First-principles data

formula; space group; system; functional; remark; result
HF2⁻-induced Si–Si cleavage of Si(OH)3-SiH3 in water (cluster model for Si); -; extra explicit waters: 3, etchant: 1 M, mechanism: associative, path: alternative to the lowest found; LC-ωPBE-D3(BJ)/SMD//B3LYP-D4; this method missed its lab check; Gibbs energy barrier at 25 °C (largest rise from the reactants or any minimum reached first) 80.1 kJ/mol
SnS-structured SnS in the monolayer limit; -; at +4% strain along the zigzag axis with the other axis held, in a form with no polar shift, on the polar form's lattice; r2SCAN meta-GGA; not checked against measurements; energy relative to the polar form 239.25 meV per 4-atom cell
W54Si36N10 with an amorphous structure; -; from a melt-quench simulation; DFT (PBEsol); a learned potential made the glass; "shortest distance from N to the nearest N 2.58 Å; shortest distance from N to the nearest Si 1.71 Å; shortest distance from N to the nearest W 1.95 Å; shortest distance from Si to the nearest Si 2.32 Å; shortest distance from Si to the nearest W 2.37 Å; shortest distance from W to the nearest W 2.48 Å"
bond cleavage in isolated Co(SiH3)(CO)⁻ giving Co(CO) + SiH3⁻; -; -; ωB97M-V//ωB97X-D3(BJ); "not checked against measurements; unsure, as CCSD(T) disagrees; spin-contaminated"; dissociation energy at 0 K 2.73 eV
the gas-phase dissociation AlMe3(OH2) → AlMe3 + H2O; -; -; B2GP-PLYP-D3(BJ)//ωB97X-D3(BJ); not checked against measurements; bond dissociation energy at 0 K 0.64 eV
amorphous SiO2 with 4.1 OH/nm²; -; "tricarbonyl(trimethylenemethane)ruthenium adsorbed on a full inhibitor layer of 2,2,6,6-tetramethyl-3,5-heptanedione (enol) (bound by Hthd + OH* → C11H19O2* + H2O; 1.4 per nm²), 1.45 nm² periodic slab, gas held at 10 Pa"; transition-state theory on r2SCAN+rVV10; "not checked against measurements; one patch of a glass that a learned potential made; the reference layer relaxed to a lower form; the slab has a lower form; with estimated vibrations"; log10 of the equilibrium fractional coverage by the intact molecule, ignoring reactions (250 °C) -9.1
production of NCO⁻ plus Hf(NCO)2 by dissociative attachment of a free electron to vapor-phase Hf(NCO)3; -; -; ωB97M-V//ωB97X-D3(BJ); not checked against measurements; thermochemical threshold energy at 0 K 1.71 eV
wurtzite GaN; P63mc; vacancy on Ga's site, charge -3, no free-carrier scattering, 1e20 defects/cm³, 300 K, relaxation-time approximation; PBEsol (partly with r2SCAN force constants) + T-matrix and Boltzmann transport; "the same calculation in r2SCAN missed its lab check on dopants that give free carriers; the defect's scattering is probably a little low; a lower structure may have been missed; this charge state may not be the stable one"; "phonon frequency (below which 50% of the heat is carried) 1.8 THz; phonon mean free path (below which 50% of the heat is carried) 830 nm"
Ni3Y2Si5; Ibam, #72; DFT-r2SCAN optimised structure, c0 < a0 < b0; LAK; -; ballistic conductance per area (across the (111) plane) 0.335 ×10¹⁵ S/m²
interstitial F in amorphous In-Ga-Zn oxide (In:Ga:Zn = 1:2:1); -; at a site where it rests at charge -1 as a fluoride ion, with F bonded to Ga at 2.10 Å, In at 2.23 Å, In at 2.26 Å, Fermi level at the conduction band minimum, against ½F2; r2SCAN meta-GGA; "a learned potential made the glass; not checked against measurements; one site in one model"; formation energy (charge -1) -3.10 eV
the bcc W(110) / 7 O atoms per nm² / fcc Cu(111) junction; -; listed from the bottom up, matched at 14:18 surface cells, strained by up to 1.3%, each crystal's close-packed rows turned from the last one's by 6°; r2SCAN meta-GGA; an idealized interface; "mean Bader charge of the interlayer's O atoms -1.18 e; shortest O-Cu distance 1.93 Å; shortest O-W distance 1.99 Å"
polar orthorhombic (Pca21) ZrO2 with Ce on 6.25% of the cation sites; -; (111) film at -1% biaxial strain, one quasi-random Zr30Ce2O64 cell, single domain, axis 1 the long one and 3 along the polarization as counted from fluorite; r2SCAN+rVV10; not checked against measurements; "elastic constant C44 86 GPa; elastic constant C55 89 GPa; elastic constant C66 124 GPa"
a-InGaZnO4 obtained at a quenching rate of 3 K ps⁻¹; -; "Ga atom (bonded to 4 O; 3.82 Å from the defect) at an O vacancy (charge +2; the missing O was bonded to 3 In; nearest metals In at 2.3 Å, In at 2.6 Å, In at 2.7 Å, Ga at 2.8 Å and Ga at 3.1 Å)"; LAK on r2SCAN geometries; "such values missed their lab check; a learned potential made the glass; the sign means little, as η is near 1"; quadrupole coupling C_Q of ⁷¹Ga 14.7 MHz
one additional Zn atom in an amorphous SiOₓ network with x = 1.5; -; energetically preferred site of each cell, arithmetic mean over cells; PBEsol on r2SCAN geometries; "not checked against measurements; the glass is a bond-switching model"; transition level above valence band (+2/0) 0.25 eV
free pair of neutral yttrium and lead atoms; -; lowest-energy electronic solution found, vs. two non-interacting atoms; scalar-relativistic MP2; "not checked against measurements; lacks spin-orbit coupling, which matters here"; "interaction energy (1.8 Å apart) 11.96 eV; interaction energy (2 Å apart) 4.517 eV; interaction energy (2.2 Å apart) 1.050 eV; interaction energy (2.4 Å apart) -0.186 eV; interaction energy (2.6 Å apart) -1.273 eV"
reaction SiCl2N(C(CH3)(NCH3))(CH3)* → Me-amd* + SiCl2* on Ni/Si-terminated NiSi(010) (axes b < a < c); -; Me-amd: N,N'-dimethylacetamidinate; optB88-vdW//rev-vdW-DF2; the same calculation in rev-vdW-DF2 missed its lab check; activation barrier from the adsorbed reactant 0.39 eV